Calculated properties

Within r2SCAN ΔSCF on r2SCAN+rVV10 geometries, an F atom (no bond to the surface; accepting an H bond from O) of reacted NF3 (split into FNO (with O from the slab, with no bond to the surface), F (on Ga and Zn) and F (on Ga)) on amorphous InGaZnO4 bearing 6.9 OH groups per square nanometer (surface coverage 0.86 nm⁻²) (remark: not checked against measurements; one small patch, and a learned potential made the glass; the surface is metastable, as it has a lower form; other products may be lower) is found to have a F 1s CLS in the initial-state approximation, relative to F bonded to N in isolated NF3 molecules of -3.14 eV.
An F atom (bonded to S; one of 5 alike) of intact adsorbed SF6 on hydroxylated (-111) face of monoclinic-phase HfO2 bearing 2.3 terminal and 2.3 bridging OH groups per square nanometer (surface coverage 0.76 nm⁻²) was studied in r2SCAN ΔSCF on r2SCAN+rVV10 geometries (remark: not checked against measurements), where its F 1s CLS in the initial-state approximation, relative to F bonded to S in isolated SF6 molecules equals 0.38 eV.
Within r2SCAN ΔSCF on r2SCAN+rVV10 geometries, an F atom (in ClF; bonded to Cl) of reacted ClF3 (split into ClFO (with O from the slab, with no bond to the surface) and 2 × F (on Al)) on amorphous Al2O3 bearing 7.2 OH groups per square nanometer (surface coverage 0.90 nm⁻²) (remark: not checked against measurements; one small patch, and a learned potential made the glass; the surface is metastable, as it has a lower form; other products may be lower) is found to have an initial-state part of the F 1s shift (relative to F bonded to Cl in gaseous ClF3, the mean over its unlike such atoms) of -0.55 eV.
Within r2SCAN ΔSCF on r2SCAN+rVV10 geometries, an F atom (in C4F6; bonded to C; F-C 1.35 Å; one of 2 alike) of reacted octafluorocyclobutane (split into C4F6 (on Ti) and 2 × F (on Ti)) on pristine TiN(100) (surface coverage 0.86 nm⁻²) (remark: not checked against measurements; other products may be lower) is found to have an initial-state term of ΔE_B(F 1s) relative to F attached to C in C4F8 gas, after adding the work function Φ of the adsorbate-free surface of -1.07 eV.
Within r2SCAN ΔSCF on r2SCAN+rVV10 geometries, an F atom (in F5Mo; bonded to Mo; F-Mo 1.92 Å) of reacted MoF6 (split into F5Mo (on N) and F (on Si)) on amorphous Si3N4 with areal densities of 4.3 × 10¹⁴ NH2/cm² and 4.3 × 10¹⁴ NH/cm² (surface coverage 0.86 nm⁻²) (remark: not checked against measurements; one small patch, and a learned potential made the glass; the surface is metastable, as it has a lower form; other products may be lower) is found to have a F 1s CLS in the initial-state approximation, relative to F bonded to Mo in isolated MoF6 molecules of -4.58 eV.
Within r2SCAN ΔSCF on r2SCAN+rVV10 geometries, an F atom (in a molecule with no bond to the surface; bonded to Cl; F-Cl 1.69 Å) of intact adsorbed ClF3 on Ir(111) slab with a p(2×2) array of O adatoms in threefold fcc positions (¼ monolayer) (surface coverage 0.98 nm⁻²) (remark: not checked against measurements; partly dissociated, with a bond stretched by over 18%; at best metastable, as a reacted form is lower) is found to have an initial-state part of the F 1s shift (relative to F bonded to Cl in gaseous ClF3, 1.61 Å from its heavy neighbour, after adding the adsorbate-free surface's work function) of -1.43 eV.
Within r2SCAN ΔSCF on r2SCAN+rVV10 geometries, an F atom (in a molecule with no bond to the surface; bonded to Cl) of intact adsorbed ClF3 on amorphous SiO2 bearing 4.1 OH groups per square nanometer (surface coverage 0.69 nm⁻²) (remark: not checked against measurements; one small patch, and a learned potential made the glass; the surface is metastable, as it has a lower form) is found to have an initial-state part of the F 1s shift (relative to F bonded to Cl in gaseous ClF3, 1.61 Å from its heavy neighbour) of -0.14 eV.
Within r2SCAN ΔSCF on r2SCAN+rVV10 geometries, an F atom (in F4S, which has no bond to the surface; bonded to S; F-S 1.68 Å; one of 2 alike) of reacted SF6 (split into F4S (with no bond to the surface) and 2 × F (on Si)) on hydrogen-passivated Si(100)-2×1 surface with a single H on every dimer atom (surface coverage 0.85 nm⁻²) (remark: not checked against measurements; other products may be lower) is found to have a F 1s CLS in the initial-state approximation, relative to F bonded to S in isolated SF6 molecules of -1.91 eV.
An F atom (in F5W; bonded to W) of the adsorbed product of the step WF6 → WF5* + F* on bare Mo(110) (coverage 0.89 per nm²) was studied in r2SCAN ΔSCF on r2SCAN+rVV10 geometries (remark: not checked against measurements; the product may have lower forms), where its initial-state term of ΔE_B(F 1s) relative to F attached to W in WF6 gas, after adding the work function Φ of the adsorbate-free surface equals -3.17 eV.
An F atom (in F3S, which has no bond to the surface; bonded to S; one of 3 alike) of reacted SF6 (split into F3S (with no bond to the surface) and 3 × F (on Cu)) on Cu(111) (clean surface) (surface coverage 1.14 nm⁻²) was studied in r2SCAN ΔSCF on r2SCAN+rVV10 geometries (remark: not checked against measurements; other products may be lower), where its initial-state term of ΔE_B(F 1s) relative to F attached to S in SF6 gas, after adding the work function Φ of the adsorbate-free surface equals 0.63 eV.
Within r2SCAN ΔSCF on r2SCAN+rVV10 geometries, an F atom (bonded to C; one of 3 alike) of intact adsorbed CF3COOH on (2×2)-O/Ru(0001) (0.25 ML, hcp hollow) (surface coverage 0.99 nm⁻²) (remark: not checked against measurements) is found to have an initial-state term of ΔE_B(F 1s) relative to F attached to C in CF3COOH gas, after adding the work function Φ of the adsorbate-free surface of 0.26 eV.